LAK on r2SCAN geometries gives an In atom (with a share of the trapped electrons; neighbours O at 2.09, 2.18, 2.19 and 2.19 Å; nearest metal In at 2.86 Å; 2.59 Å from the defect) at interstitial H (charge -1; as a hydroxyl; nearest metals In at 2.6 Å, Zn at 2.6 Å, Ga at 3.0 Å, Ga at 3.0 Å and Ga at 3.1 Å) in low-density amorphous InGaZnO4 (5.24 g/cm³) (remark: such values missed their lab check, which had only other elements; a learned potential made the glass; metals trap two of the electrons, and in HSE06 such forms are almost never as stable as charge +1) a C_Q(¹¹⁵In) of 124 MHz and a quadrupole asymmetry parameter η of 0.08.
harmonic transition-state theory on RPBE//rev-vdW-DF2 gives cyclo[C(CC)CCC(CH2)CHCH]* → cyclo[C(CC)CCC(CH)CHCH]* + H* on Ru(10-15) a log10 of the forward rate constant in s⁻¹ at 200 °C of 3.9, a log10 of the forward rate constant in s⁻¹ at 300 °C of 5.6, a log10 of the forward rate constant in s⁻¹ at 400 °C of 6.7 and a log₁₀(k_−1/s⁻¹), reverse step, per site with θ = 1 for each reacting adsorbate, T = 300 °C of 7.9.
DFT-r2SCAN gives interstitial F next to interstitial O in zinc-blende SiGe [F-43m] (an ordered alloy, charge +1) (remark: such values missed their lab check; one k-point can split like atoms by about 0.3 eV; the frozen core may make Si's shifts 10 to 20% too large) an initial-state Si 2p BE shift vs. pristine bulk (one atom, 1.1 Å from defect center) of 1.09 eV, an initial-state Si 2p BE shift vs. the perfect crystal (avg. of 2 atoms, 3.4 Å from defect center) of 0.39 eV, an initial-state Si 2p BE shift vs. pristine bulk (one atom, 3.7 Å from defect center) of 0.28 eV, an initial-state Si 2p BE shift vs. the perfect crystal (avg. of 3 atoms, 4.0 Å from defect center) of 0.29 eV, an initial-state Si 2p BE shift vs. the perfect crystal (avg. of 2 atoms, 4.1 Å from defect center) of 0.14 eV and an initial-state Si 2p BE shift vs. pristine bulk (one atom, 4.5 Å from defect center) of 0.26 eV.
ωB97M-V//ωB97X-D3(BJ) predicts that the gas-phase dissociation i-C3F7OCH3⁺ → CF3CF(O)CF3⁺ (rearranged) + CH3 (parent molecule: heptafluoroisopropyl methyl ether) (remark: not checked against measurements) has an energy change on dissociation at 0 K of 0.77 eV.